Simulation summary

hexagonal VFeSb(11-20) in P63/mmc, thickness t = 4.3 Å
functional: PBEsol
remark: doubtful
vacuum work function: 4.32 eV

trigonal Mg6PtAg2(10-10) in P-3m1, thickness t = 8.1 Å
functional: PBEsol
remark: doubtful: the cells may differ in a second way, such as a distortion that only some of them made, so their differences needn't come from the stated change
vacuum work function: 3.78 eV

Ta2Nb2C3, (11-20) film, about 8 Å thick (on the ordered crystal's own axes), with V for the outermost Ta
functional: PBEsol
vacuum work function: 3.81 eV

YAg2Al in Fm-3m, (110) surface, 7.1 Å film
functional: r²SCAN
vacuum work function: 3.74 eV

monoclinic VMo2(010) in P21/m, thickness t = 10.9 Å
functional: HISS
vacuum work function: 4.66 eV

WRh8, (110) thin film, ~11 Å thick ({100} of the parent cubic lattice), outermost Rh replaced by Pt
functional: LDA
vacuum work function: 5.62 eV

tetragonal RuNi2Al3(101) in P4/mmm, thickness t = 5.6 Å
functional: HSE06
vacuum work function: 4.49 eV

hexagonal InVSe2(11-20) in P-6m2, thickness t = 4.9 Å
functional: r²SCAN
vacuum work function: 4.79 eV

trigonal Co2NiTe6 in P-31m, freestanding sheet, number of layers: 2
functional: MS1
vacuum work function: 4.84 eV

orthorhombic ordered Sn0.25Ge0.75(010) in Imm2, H-terminated 13.7 Å slab
functional: r2SCAN+SOC
vacuum work function: 4.29 eV

PdZn3 in Pm-3m, (111) surface, 6.6 Å film
functional: PBEsol
vacuum work function: 4.78 eV

cubic Rb2WBr6(111) in Fm-3m, thickness t = 17.9 Å
functional: r2SCAN+SOC
vacuum work function: 4.32 eV

hexagonal Mn3Ni(10-10) in P63/mmc, thickness t = 4.3 Å
functional: LDA
vacuum work function: 4.87 eV

Hf3S4Se2, Y incorporated on the Hf sublattice in a sheet, 1/12 substitution
functional: PBEsol
remark: doubtful
vacuum work function: 6.26 eV

orthorhombic Ni2CuAl4(010) in Amm2, thickness t = 6.9 Å
functional: HSE06
vacuum work function: 4.13 eV

tetragonal AgInSn2(110) in P4/mmm, thickness t = 7.0 Å
functional: HSE06
remark: doubtful
vacuum work function: 4.25 eV

Fe2Co3Ni2, (100) thin film, ≈8-Å-thick layer with the outermost Fe substituted by Ru, indices in the ordered crystal's lattice basis
functional: r²SCAN
vacuum work function: 4.19 eV

rhombohedral Ag2CrBr6 in R-3, freestanding sheet, number of layers: 2
functional: rev-vdW-DF2
vacuum work function: 6.42 eV

ScSe in P-6m2, (11-20) surface, 5.4 Å film
functional: HSE06
vacuum work function: 3.11 eV

tetragonal Sr3Au2Sn(110) in P4/mmm, thickness t = 10.7 Å
functional: HSE06
vacuum work function: 2.67 eV

hexagonal Ni3In(0001) in P63/mmc, thickness t = 10.4 Å
functional: HSE06
remark: doubtful
vacuum work function: 4.19 eV

Ta5Nb2Co6 in R-3m, (10-11) surface, 4.2 Å film
functional: PBEsol
vacuum work function: 4.19 eV

orthorhombic AuF2 in Cmce, freestanding sheet, number of layers: 2
functional: LDA
vacuum work function: 6.01 eV

orthorhombic BaAsF(001) in Cmcm, thickness t = 8.7 Å
functional: PBEsol
vacuum work function: 3.13 eV